formula	symmetry	method	distance to the next valence band [eV]
Ba1 K1 S4 V1	No. 11	r2SCAN+rVV10	0.05